| crystal | case | functional | remark | log10 k_des (s⁻¹) at 200 °C | log10 k_des (s⁻¹) at 300 °C | log10 k_des (s⁻¹) at 400 °C |
|---|---|---|---|---|---|---|
| HN(CH3)2 adsorbed on Mo(321) | - | detailed balance with unit sticking on rev-vdW-DF2 | this method missed its lab check on binding energies | 2.2 | 4.6 | 6.3 |
| EtCpH on Ru(0001) | EtCpH: 1-ethylcyclopentadiene | detailed balance with unit sticking on rev-vdW-DF2 | this method missed its lab check on binding energies | -7.5 | -3.0 | 0.2 |